DFT results

According to DFT-r2SCAN, Na at an interstitial site (Na_i) in HfB2 (hafnium diboride) (P6/mmm) has a net Bader charge of sodium of 0.66 e, a Na site moment, m(Na) of 0 μ_B, a relaxation volume ΔV_rel of 16.9 Å3, a shortest sodium-boron distance of 2.04 Å and a shortest sodium-hafnium distance of 2.14 Å.